DFT results

Zn$_{3}$Mg$_{2}$SSe$_{4}$ [R3m], neutral V$_{\mathrm{Se}}$ (next to 4 Mg), 40-atom simulation cell, with respect to the elemental phases
functional: hybrid DFT (HSE06)
remark: doubtful: it includes the strain energy of another functional's geometry
E$_{f}$: 4.08 eV

GaZnZr$_{4}$ [P4/mcc], neutral V$_{\mathrm{Zr}}$, 24-atom simulation cell, with respect to the elemental phases
functional: DFT (LDA)
remark: doubtful: it includes the strain energy of another functional's geometry
E$_{f}$: 3.58 eV

AlCu$_{2}$CaS$_{4}$ [I-42m], neutral S$_{\mathrm{Al}}$, 32-atom simulation cell, with respect to the elemental phases
functional: DFT-PBEsol
E$_{f}$: 4.17 eV

Zn$_{3}$Zr$_{12}$Hf [P4/mmm], neutral Zr$_{\mathrm{Zn}}$ (site 1 of 2), 32-atom simulation cell, with respect to the elemental phases
functional: MACE-MPA-0 (machine-learned potential)
E$_{f}$: 1.11 eV

Ni3CuAl4 [Pmmm], neutral Al vacancy (next to 4 Cu and 4 Ni), 32-atom cell, from the pure elements
functional: r²SCAN+rVV10
E$_{f}$: 1.97 eV

ZrTiW2Si8 [C222], neutral Si vacancy (next to 9 Si, 1 Ti, 2 W and 2 Zr), 24-atom cell, from the pure elements
functional: AM05
remark: doubtful: it includes the strain energy of another functional's geometry
E$_{f}$: 2.20 eV

AgScSrSeTe$_{2}$ [Cmcm], neutral O$_{\mathrm{i}}$, 36-atom simulation cell, with respect to the elemental phases
functional: SCAN+rVV10
remark: doubtful: it includes the strain energy of another functional's geometry
E$_{f}$: -2.05 eV

ordered HgSe$_{0.5}$Te$_{0.5}$ [R3m], neutral Se$_{\mathrm{Hg}}$ (next to 4 Te), 32-atom simulation cell, with respect to the elemental phases
functional: hybrid DFT (HSE06)
remark: doubtful: it includes the strain energy of another functional's geometry
E$_{f}$: 1.86 eV

NbW2S3Se3 [P3m1], neutral W vacancy (site 2 of 2), 36-atom cell, from the pure elements
functional: rVV10
E$_{f}$: 4.37 eV

MgZr6Bi2 [P31m], neutral Mg-on-Zr antisite (12-fold site), 27-atom cell, from the pure elements
functional: TM
remark: doubtful: it includes the strain energy of another functional's geometry
E$_{f}$: 0.38 eV

trigonal BaSi$_{2}$, neutral Si$_{\mathrm{Ba}}$, 27-atom cell, Si-rich growth conditions
functional: AM05
remark: doubtful: it includes the strain energy of another functional's geometry
E$_{f}$: 1.84 eV

GaInAsSb [P-4m2], neutral Ga$_{\mathrm{In}}$, 32-atom simulation cell, with respect to the elemental phases
functional: hybrid DFT (HSE06)
remark: doubtful: it includes the strain energy of another functional's geometry
E$_{f}$: -0.09 eV

SrPuO4 [R-3m], neutral Pu-on-Sr antisite, 24-atom cell, from the pure elements
functional: N12
remark: doubtful: it includes the strain energy of another functional's geometry
E$_{f}$: -3.47 eV

Mo$_{3}$Nb$_{2}$N$_{5}$ [P-6m2], neutral V$_{\mathrm{Mo}}$ (site 2 of 2), 40-atom simulation cell, with respect to the elemental phases
functional: r²SCAN+SOC
remark: doubtful: it includes the strain energy of another functional's geometry
E$_{f}$: 0.61 eV

Al$_{4}$GaBP$_{6}$ [P1], neutral V$_{\mathrm{P}}$ (site 4 of 6), 24-atom simulation cell, with respect to the elemental phases
functional: PET-OMat-S+D3(BJ) (machine-learned potential)
E$_{f}$: 3.18 eV

ordered WS$_{0.25}$Te$_{1.75}$ [Pm], neutral S$_{\mathrm{Te}}$ (site 5 of 7), 24-atom simulation cell, with respect to the elemental phases
functional: MACE-MPA-0 (machine-learned potential)
remark: doubtful: it includes the strain energy of another functional's geometry
E$_{f}$: -0.85 eV

AlGaCu$_{2}$Pd$_{2}$Zr$_{2}$ [P-4m2], neutral Pd$_{\mathrm{Ga}}$, 32-atom simulation cell, with respect to the elemental phases
functional: PET-OMat-S (machine-learned potential)
E$_{f}$: 0.43 eV

Bi$_{6}$LaCa [P4/mmm], neutral V$_{\mathrm{Bi}}$ (next to 8 Bi, 2 Ca and 2 La), 32-atom simulation cell, with respect to the elemental phases
functional: optPBE-vdW
remark: doubtful: it includes the strain energy of another functional's geometry
E$_{f}$: 0.37 eV

HfRaS$_{3}$ [Amm2], neutral F$_{\mathrm{i}}$, 30-atom simulation cell, with respect to the elemental phases
functional: DFT (r2SCAN)
remark: doubtful: it includes the strain energy of another functional's geometry
E$_{f}$: -1.83 eV

ZrSrTeO$_{6}$ [P312], neutral Zr$_{\mathrm{i}}$, 27-atom simulation cell, with respect to the elemental phases
functional: DFT (LDA)
remark: doubtful: it includes the strain energy of another functional's geometry
E$_{f}$: -4.86 eV

ZrNbO4 [C2/m], neutral Zr vacancy, 36-atom cell, from the pure elements
functional: hybrid DFT (HSE06)
remark: doubtful: it includes the strain energy of another functional's geometry
E$_{f}$: 3.57 eV

Ga8P3As5 [Cm], neutral P-on-As antisite (site 2 of 5), 32-atom cell, from the pure elements
functional: OFR2
remark: doubtful: it includes the strain energy of another functional's geometry
E$_{f}$: -0.11 eV

VMgO$_{2}$ [C2/m], neutral Vac$_{\mathrm{V}}$, 32-atom simulation cell, with respect to the elemental phases
functional: optPBE-vdW
remark: doubtful: it includes the strain energy of another functional's geometry
E$_{f}$: -1.21 eV

YSr$_{4}$Te$_{5}$ [I4/m], neutral Y$_{\mathrm{Te}}$ (next to 4 Sr and 2 Y), 30-atom simulation cell, with respect to the elemental phases
functional: DFT (r2SCAN)
E$_{f}$: 8.11 eV